Computed values

clean Cu(100), ordered monolayer of the carboxylic acid C9H18O2 (R-COOH → RCOO* + ½ H2, R = octyl), molecular coverage 3.94 nm⁻², 1 per periodic cell by optB88-vdW on rev-vdW-DF2 geometries (remark: not checked against measurements) => reaction energy per molecule (from the uncoated surface and the gas, negative if favourable) -1.90 eV
Ge(110) with adsorbed H covering the rest of the surface, band of the Ge-H stretch of GeH bonded to three Ge (mixed with the Si-H stretch of SiH bonded to Ge; one mode per cell) at the reacting site after the step SiH3* → SiH* + H2(g) (at two bonded surface atoms (Ge-SiH3 and Ge-H)), simulation cell of 1.4 nm² by r2SCAN+rVV10 (remark: the product may have lower forms) => mean length of the stretching bonds 1.537 Å, Cartesian force constant between the bond's two atoms (along the bond) 15.2 eV/Å², share of the named motion in the band 74 %
a-InGaZnO (In:Ga:Zn = 3:1:2), Ga atom (bonded to 5 O at 1.86 to 2.05 Å), quenched, defect-free, sample ID 5 by r²SCAN (remark: such values missed their lab check; a learned potential made the glass) => quadrupole coupling C_Q of ⁷¹Ga -18.6 MHz, field-gradient asymmetry η 0.74
β-Si3N4(0001) with 6.0 NH2 and 6.0 NH per nm², reaction N-Hf(NH2)2(NEtMe)* + NH3 → N-Hf(NH2)3* + HNEtMe (co-reactant's ligand exchange; following N-H* + Hf(NEtMe)4 → N-Hf(NEtMe)3* + HNEtMe and then N-Hf(NEtMe)3* + NH3 → N-Hf(NH2)(NEtMe)2* + HNEtMe and then N-Hf(NH2)(NEtMe)2* + NH3 → N-Hf(NH2)2(NEtMe)* + HNEtMe; the grafted Hf is bonded to one NH and one NH2 of the surface), 1.50 nm² cell by transition-state theory on ωB97M-V//r2SCAN+rVV10 (remark: r2SCAN+rVV10 missed its lab check on barriers) => log10 of the rate constant of crossing the barrier in s⁻¹ (from the adsorbed state, 300 °C) 5.6, log10 of the rate constant of crossing the barrier in s⁻¹ (from the adsorbed state, 400 °C) 6.6
aluminum- and cerium-doped Pca2_1 ZrO2 with the two dopants on 6.25% and 3.12% of the cation sites respectively and 1.56% of the O sites vacant for charge compensation, stress-free, one Zr29Al2CeO63 SQS, homogeneous ferroelectric reversal along the tetragonal-mediated path by PBEsol (remark: not checked against measurements) => switching barrier 22.1 meV per formula unit, energy of the reversed state relative to the start, with the dopants left in place 15.9 meV per formula unit, spontaneous polarization (half the charge switched along c) 44.5 μC/cm²
reaction HiPr-amd* → iPr-amd* + H* on Co/Si-terminated CoSi(100), HiPr-amd: N,N'-diisopropylacetamidine, iPr-amd: N,N'-diisopropylacetamidinate by harmonic transition-state theory on rev-vdW-DF2 (remark: this method missed its lab check on barriers) => log10 of the forward rate constant in s⁻¹ (200 °C) 8.0, log10 of the forward rate constant in s⁻¹ (300 °C) 9.1, log10 of the forward rate constant in s⁻¹ (400 °C) 9.8, log10 of the backward rate constant in s⁻¹ (300 °C, per site at unit coverages) 4.9, log10 of the reaction probability per collision from the gas (300 °C) 0.0
perovskite phase of BaSnO3, (001) epilayer with -1% biaxial strain, sp. gr. P4/mmm by DD-PBE0 on r2SCAN+rVV10 geometries (remark: not checked against measurements; functionals give different space groups) => calculated band gap 3.12 eV
dissociation of adsorbed cyclo[CCCHCHCHCH] into cyclo[CCCCHCHCH]* and H* on Mo(321) by optB88-vdW//rev-vdW-DF2 (remark: not checked against measurements) => reaction energy (each species adsorbed separately) -0.01 eV